Computed values

r²SCAN+rVV10 predicts that SrAgBiTe3 (space group P21/m) has a mean atoms-in-molecules (AIM) basin volume for Ag of 21.4 Å^3, a mean atoms-in-molecules (AIM) basin volume for Sr of 20.8 Å^3, a mean atoms-in-molecules (AIM) basin volume for Bi of 25.6 Å^3 and a mean atoms-in-molecules (AIM) basin volume for Te of 42.1 Å^3. DFT-r2SCAN predicts that Ti2WZn (space group Fm-3m) has a mean Bader charge on titanium atoms of 1.21 e, a mean Bader charge on tungsten atoms of -1.66 e and a mean Bader charge on zinc atoms of -0.76 e. DFT-r2SCAN predicts that IrPdPt3 (space group P-1) has an electric field gradient V_zz at Pd of 0.90 ×10²¹ V/m², a Pd quadrupolar asymmetry parameter η_Q of 0.86, a magnitude of C_Q(Pd) of 14.4 MHz and a highest zero-field quadrupole resonance frequency of the Pd nuclei of 3.91 MHz. DFT-r2SCAN gives Zr2N2Te (space group P63/mmc) an E_f of -1.65 eV atom⁻¹. DFT-r2SCAN predicts that RbTmO2 (space group R-3m) has a mean atoms-in-molecules (AIM) basin volume for Rb of 22.2 Å^3, a mean atoms-in-molecules (AIM) basin volume for Tm of 12.6 Å^3 and a mean atoms-in-molecules (AIM) basin volume for O of 15.3 Å^3. r²SCAN+rVV10 predicts that C3H5N (space group Pnma) has a closest C–H contact distance of 1.09 Å and a closest C–N contact distance of 1.16 Å. r²SCAN+rVV10 predicts that CsTlHfBr6 (space group P-31c) has an E_f of -1.55 eV atom⁻¹. DFT-r2SCAN gives Rb3KCu2F9 (space group P-3m1) a F 2p orbital occupancy per atom of 5.7 and a normalized first moment of the occupied F 2p projected density of states about the VBM of -3.27 eV. DFT-r2SCAN predicts that Sc2NiRhIn4 (space group Amm2) has a volume-specific absorption cross-section σ_abs/V of a small sphere in H₂O (400–700 nm) of 16 μm²/μm³ and a volume-specific absorption cross-section σ_abs/V of a small sphere in H₂O (700–1350 nm) of 6.0 μm²/μm³. DFT-r2SCAN predicts that La5CS4 (space group I4/m) has a mean Bader charge on lanthanum atoms of 1.63 e, a mean Bader charge on carbon atoms of -2.10 e and a mean Bader charge on sulfur atoms of -1.51 e. DFT-r2SCAN gives Zr2PtSi2 (space group Immm) a stiffness coefficient c11 of 301 GPa, a stiffness coefficient c12 of 139 GPa, a stiffness coefficient c13 of 109 GPa, a stiffness coefficient c22 of 305 GPa, a stiffness coefficient c23 of 88.1 GPa and a stiffness coefficient c33 of 301 GPa. DFT-r2SCAN gives Gd4O4Se3 (space group Amm2) an electron effective mass along the a axis of 0.087 m0, a m_e* along b of 1.6 m0 and an electron effective mass along the c axis of 3.7 m0. r²SCAN + spin-orbit coupling gives C5H13N3O5 (space group P21) a valence-band spin-splitting energy of 0.00 meV and a SOC-induced conduction-band spin splitting of 0.00 meV. DFT-r2SCAN gives Ag3Au12Sb (space group P4/mmm) a DOS at E_F with SOC of 0.27 per eV per atom. DFT-r2SCAN predicts that Ba2CuO3 (space group Immm) has an effective hole mass parallel to b of 0.23 m0, a m_h* along c of 6.9 m0 and an a-axis hole mass m_h,a of 29 m0. DFT-r2SCAN gives Ca2AgOsO6 (space group R3) a N(E_F) of 0.40 per eV per atom. r²SCAN+rVV10 predicts that HgSn2As2 (space group R-3m) has a closest Sn–As contact distance of 2.67 Å and a closest Hg–Sn contact distance of 3.12 Å. r²SCAN+rVV10 gives Sn3TeSe2 (space group P-3m1) a K_0 of 53 GPa. DFT-r2SCAN gives FeRuRhSn (space group F-43m) a L* of 79, an a* value of -2, a b* value of 0.00 and a CIELAB chroma of 2. DFT-r2SCAN predicts that Y3CoGa3Ge2 (space group P-62m) has an electric field gradient V_zz at Ga of -9.07 ×10²¹ V/m², a Ga quadrupolar asymmetry parameter η_Q of 0.01, a magnitude of C_Q(Ga) of 37.5 MHz, a highest zero-field quadrupole resonance frequency of the Ga nuclei of 18.8 MHz, an electric field gradient V_zz at Ge of -11.8 ×10²¹ V/m² and a Ge quadrupolar asymmetry parameter η_Q of 0.00. DFT-r2SCAN gives SrRhZn11 (space group C2/m) a N(E_F) of 0.36 per eV per atom. r²SCAN shifted to the HSE06 gap gives HgRhF6 (space group R-3) a calculated absorption onset relative to the band gap of 0.02 eV, a photon energy at which the direct absorption coefficient reaches 10 μm⁻¹ of 4.24 eV, a coefficient of direct absorption for 589 nm light of 0.00 per μm and an ideal solar cell efficiency η (thickness L = 0.5 μm, direct absorption) of 14.3 %. r²SCAN+rVV10 predicts that C5H7N3O4 (space group P-1) has a mean Bader charge on carbon atoms of 0.61 e, a mean Bader charge on hydrogen atoms of 0.25 e, a mean Bader charge on oxygen atoms of -0.87 e and a mean Bader charge on nitrogen atoms of -0.45 e. DFT-r2SCAN gives LaNiAgGe2 (space group I-4m2) a volume-specific absorption cross-section σ_abs/V of a small sphere in H₂O (400–700 nm) of 17 μm²/μm³ and a volume-specific absorption cross-section σ_abs/V of a small sphere in H₂O (700–1350 nm) of 8.7 μm²/μm³.